Computed values

[HSE06] ordered Hg0.5Zn0.5Se (space group Pna21): net magnetic moment μ = 0.00 Bohr magnetons per atom
[anisotropic Eliashberg theory in r2SCAN] Ti4SiN3 (space group R-3m): superconducting transition temperature from anisotropic Eliashberg theory with the r2SCAN functional = 3.9 K
[PBEsol] OsZn5 (space group Immm): bulk modulus B0 = 153 GPa
[r2SCAN] Rb2LiCu5Se6 (space group P-4m2): energy width ΔE of the transparent range above the lowest plasmon resonance = 0.00 eV, hyperbolic bandwidth = 0.00 eV, C*ab = 29, CIELAB L* = 37, redness (a*) = 29, b* color value (+ yellow, − blue) = 1
[HSEsol] ZnTi3O7 (space group Cc): calculated smallest direct gap = 4.12 eV, mass per unit volume = 4.88 g/cc, ΔE vs. competing phases = 85 meV per atom
[optB86b-vdW] Bi3Se4 (space group R-3m): mass per unit volume = 7.72 g/cc, ΔE vs. competing phases = 53 meV per atom, density of states at the Fermi level = 0.37 per eV per atom
[phonons alone in r2SCAN, at 300 K] SmPd4Au4 (space group I4/mmm): electron λ_mfp (300 K, r2SCAN) = 25.4 nm
[r2SCAN, with independent particles] CdZn3Mn4S8 (space group P-4), gap: own, wavelength: 193, period: 100, width: 30, height: 150: n (film, λ = 193 nm) = 2.16, k (film, λ = 193 nm) = 1.16
[r2SCAN+rVV10] Cs2Au3 (space group Immm), (100)-oriented surface: specific surface energy = 0.35 J m-2
[r2SCAN+rVV10] HgBr2 (mercuric bromide) (space group Fd-3m): net magnetic moment μ = 0.00 Bohr magnetons per atom
[r2SCAN] Hf5Ge3N (space group P63/mcm): V/N = 16.7 Å³ per atom
[Boltzmann transport with scattering in proportion to the density of states (r2SCAN's bands fitted to HSE06's, with spin-orbit coupling)] alpha-lithium nitride: S (n-type, 10²¹ cm⁻³, 600 K, 1/τ ∝ DOS) = -35 uV/K, p-type Seebeck coefficient S (p = 10²¹ cm⁻³, T = 600 K, τ⁻¹ ∝ DOS) = 97 uV/K
[r2SCAN+U] Lu4HfTi3O14 (space group Cc): ΔE vs. competing phases = 24 meV per atom
[rev-vdW-DF2] NF3 (space group R3c): V/N = 15.6 Å³ per atom
[r2SCAN] OsGeSi (space group Cmce), (110) surface: specific surface energy = 1.34 J m-2
[r2SCAN] KTlRe2O8 (space group Pmn21), (011)-oriented surface: specific surface energy = 0.16 J m-2
[r2SCAN+rVV10] AcMgSb2 (space group Pbcm), (100)-oriented surface: E_vac − EF = 4.24 eV
[r2SCAN] YMnCo4 (space group F-43m), (110)-oriented surface: specific surface energy = 1.87 J m-2
[r2SCAN+U] YCuO2 (space group Pnnm): V/N = 13.3 Å³ per atom
[r2SCAN+U] Hg2Ni3TeO8 (space group P4332): bulk modulus B0 = 146 GPa
[HSE06] Zn11Se10 (space group P-4m2): calculated E_gap = 2.12 eV
[r2SCAN] NaCl-type manganese mononitride, (210)-oriented surface: specific surface energy = 1.49 J m-2
[r2SCAN] Li2Ca2Cu3Zn12 (space group R-3m), spin-orbit: if heavy: r2SCAN resistivity of a square wire of width 8 nm at 300 K, including any spin-orbit correction = 23.6 μΩ-cm
[r2SCAN] beta-strontium bromide: electron effective mass for density of states calculations = 0.33 mₑ, DOS effective mass md* for holes = 3.17 mₑ, closest approach in energy of the next band to the lowest conduction band in the vicinity of the CBM = 0.77 eV, lightest principal electron mass = 0.34 mₑ, m*e along the heaviest axis = 0.34 mₑ, magnitude of the exchange splitting of the conduction band edge = 0.00 eV
[r2SCAN+rVV10] Pr4BiPdSe3 (space group Amm2): mass per unit volume = 7.53 g/cc, ΔE vs. competing phases = 139 meV per atom, density of states at the Fermi level = 0.42 per eV per atom
[r2SCAN+rVV10] Ag2TeS (space group Cmc21): hyperbolic bandwidth = 0.00 eV, C*ab = 3, CIELAB L* = 64, redness (a*) = 1, b* color value (+ yellow, − blue) = -2, smallest principal plasma frequency ħω_p = 1.45 eV
[G₀W₀@r2SCAN] Hf2SnO6 (space group Pbcn), start: r²SCAN, carriers: holes: G0W0 hole effective mass along the lightest direction = 1.10 mₑ, hole mass mh at the G_0W_0 level (max. over directions) = 7.10 mₑ, assured G0W0 hole DOS effective mass = 3.45 mₑ, G₀W₀ valence-band complexity factor = 3.1, assured p-type complexity factor calculated with G0W0 = 2.5
[r2SCAN+rVV10] Li2Sr3Ge3 (space group Cmcm), (021)-oriented surface (remark: perhaps lowered by a distortion): specific surface energy = 0.79 J m-2
[r2SCAN] MgBe2O3 (space group Cmc21): formation enthalpy = -2.92 eV atom⁻¹
[r2SCAN+U] Mn2CrO6 (space group P42/mnm): mass per unit volume = 5.12 g/cc, ΔE vs. competing phases = 14 meV per atom
[r2SCAN+rVV10] Mn6Sb2S9 (space group P-31m): mass per unit volume = 4.35 g/cc, ΔE vs. competing phases = 59 meV per atom, cohesive energy per atom = 3.99 eV atom⁻¹
[r2SCAN] BeO (space group F-43m): electronic contribution to the dielectric constant from r2SCAN = 2.95 [measured: BeO (wurtzite, P63mc): electronic permittivity 3]